Simulation summary

PBE gives a (110)-oriented slab of InSb (indium monoantimonide) (≈9 Å thick, Sb → As substitution at the outermost Sb sites) an IP of 4.73 eV.

PBE gives Al7P3SbAs3 (space group P1, No. 1) a mean nearest-neighbour (NN) distance of antimony for a coordination number of 4 of 2.637 Å.

HSE06 gives La2OS2 (space group P21/c, No. 14) a calculated energy band gap of 3.31 eV.

PW91 predicts that SnAlY2Si2 (space group P-1, No. 2) has a density of electronic states g(E) within roughly 0.4 eV on either side of the Fermi level of 0.402 states/eV per atom.

PBE gives a hexagonal tungsten mononitride(11-20) slab (space group P-6m2, No. 187) (d_slab = 5.7 Å) a ⟨d_NN⟩ of 2.109 Å, a slab thickness between the outermost nuclei of 4.139 Å and a shortest interatomic contact of 2.090 Å.

PBE predicts that HfP (space group Fm-3m) has a density of electronic states g(E) within roughly 0.2 eV on either side of the Fermi level of 0.412 states/eV per atom and a Fermi-surface average of v_F of 8.905 10⁵ m/s.

LDA predicts that Co2Fe (space group I4/mmm, No. 139) has a density of electronic states g(E) within roughly 0.2 eV on either side of the Fermi level of 1.089 states/eV per atom, a Fermi-surface average of v_F of 2.986 10⁵ m/s, a spin polarisation near the Fermi level of -21.03 % and a largest local spin magnetic moment μ_spin of 2.349 Bohr magnetons.

PBE gives Mg3CaTe8 (space group R-3, No. 148) a CBM effective mass of 0.56 m_e.

PBE gives Al2CoIr (space group P4/mmm, No. 123) (remark: doubtful: it includes the strain energy of another functional's geometry) an enthalpy of formation of -0.74 eV atom⁻¹.

PBEsol gives Ga4AlSb5 (space group Imm2) a speed of sound (shear waves, polycrystal) of 2.412 km s⁻¹ and a Debye characteristic temperature from elastic data of 260.5 K.

PW91 predicts that the (110) surface of rock-salt TiN (space group Fm-3m) (10.4 Å film) has a work function Φ of 3.16 eV. As measured, TiN (Fm-3m) has a work function of 3.74 eV (approximate value).

WC predicts that an AlScY2O6(11-20) slab (space group P-6m2, No. 187) (d_slab = 7.0 Å) has an electron affinity (EA) of 1.75 eV.

PET-OMat-S (machine-learned potential) gives a neutral Be-on-Mg antisite in MgBe2As2 (space group P-3m1) (45-atom cell, from the pure elements) a formation enthalpy of 1.74 eV.

PBE predicts that YMnSi (space group P4/nmm) has a magnetic moment per atom of 0.62 μB/atom.

PBE+D3(BJ) predicts that a 2D slab of Ga2TeSe (space group P3m1, No. 156) (3-layer-thick film) has a cleavage energy E_cl of 0.31 J m-2.

PBEsol gives Hg3Cd3S3TeSe2 (space group P31m, No. 157) an atomic volume of 27.8 Å³ per atom.

HSEsol predicts that W2MoSi6 (space group C222) has a calculated energy band gap of 0.32 eV.

LDA predicts that a wurtzite magnesium telluride(10-10) slab (space group P63mc, No. 186) (d_slab = 7.9 Å) (remark: doubtful: it includes the strain energy of another functional's geometry) has a specific surface energy of 0.38 J m-2.

LDA gives a Mo3W(0001) slab (space group R-3m, No. 166) (d_slab = 5.5 Å) (remark: doubtful: it includes the strain energy of another functional's geometry) a specific surface energy of 3.71 J m-2.

PET-OMat-S (machine-learned potential) gives a neutral chlorine-site vacancy (site 2 of 4) in KFeCl4 (potassium tetrachloridoferrate(III)) (space group P21/c, No. 14) (24-atom host supercell, chemical potentials taken from the elemental phases) a formation enthalpy of 1.47 eV.

SevenNet-l3i5 (machine-learned potential) gives an arsenopyrite iron arsenide sulfide(010) slab (d_slab = 8.4 Å) a specific surface energy of 1.02 J m-2.

r2SCAN+rVV10 predicts that MoWSe2Te2 (space group P3m1, No. 156) has a calculated maximum bandgap in the neighbourhood of the Fermi energy of 0.557 eV and a calculated ε(lowest unoccupied) − ε(highest occupied) of 0.557 eV.

PBEsol predicts that MgSiO3 (space group C2/m) has a low-frequency dielectric constant of 12.5. In experiments on MgSiO3 (enstatite, Pbca), the static permittivity is 8.23 (natural mineral).

rSCAN gives the (110) surface of KNaH2 (space group P4/mmm) (15.4 Å film) (remark: doubtful: it includes the strain energy of another functional's geometry) a specific surface energy of 0.09 J m-2.

HSE06 gives ZnCdSeTe (space group R3m, No. 160) a calculated energy band gap of 1.70 eV.

PBEsol gives a neutral indium-on-aluminum antisite (site 2 of 2) in AlIn2N3 (space group P3m1, No. 156) (supercell size: 36 atoms) a calculated ε(lowest unoccupied) − ε(highest occupied) of 0.169 eV.

LDA gives RuCoAl2 (space group P21) a shortest interatomic contact of 2.345 Å.

LDA predicts that B2PN (space group Cm) has an atomic volume of 8.4 Å³ per atom.

MEAM (force field) gives a L11 PtCo(10-10) slab (d_slab = 3.9 Å) a specific surface energy of 2.10 J m-2.

PBE predicts that neutral nitrogen at an interstitial site in Ir2YSi2 (space group I4/mmm, No. 139) (supercell size: 25 atoms) has a density of electronic states g(E) within roughly 0.4 eV on either side of the Fermi level of 0.274 states/eV per atom.

PBE gives a CuNiSe2S2(110) slab (space group P2/m, No. 10) (d_slab = 8.7 Å) a calculated energy band gap of 0.00 eV.

r2SCAN predicts that the (0001) surface of Sc2O3 (space group R-3c) (4.8 Å film) has a ⟨d_NN⟩ of 1.956 Å, a slab thickness between the outermost nuclei of 3.436 Å and a shortest interatomic contact of 1.918 Å.